PBE run on Al5InN6 [C2/m], (010) surface, 8.9 Å film finished: ionization potential = 4.56 eV
PBE run on In4TeSeS2, 2D slab (remark: doubtful) finished: ionization potential = 5.93 eV
r2SCAN run on Cd2HgZn2S5 [R3m, No. 160], (11-20) facet, 6.0 Å slab finished: ionization potential = 6.24 eV
LDA run on HgSe, (110) film, about 9 Å thick, with S for the outermost Se finished: ionization potential = 5.64 eV